An O atom (neighbours Ga at 1.85 Å (which has 4 O), Zn at 2.04 Å (5 O), In at 2.10 Å (6 O); 3.09 Å from the defect) at an O vacancy holding one H (charge -1; as H on metal; the missing O was bonded to 2 In, 1 Ga and 1 Zn; nearest metals Zn at 1.6 Å, In at 2.0 Å, In at 2.7 Å, Ga at 3.3 Å and Zn at 3.4 Å) in low-density amorphous structure of InGaZnO4 at 5.53 grams per cubic centimetre was studied in r2SCAN meta-GGA (remark: not checked against measurements; a learned potential made the glass; metals trap two of the electrons, and in HSE06 such forms are almost never as stable as charge +1; includes a lasting rearrangement of the glass; without the cell's charged background, about 0.2 eV higher per unit of positive charge; with the core hole its sign may differ), where its initial-state O 1s core-level binding energy shift relative to the O average in the defect-free film equals -0.98 eV and its initial-state contribution to the O 1s binding energy shift, referenced to the same atom with no defect present equals -1.16 eV.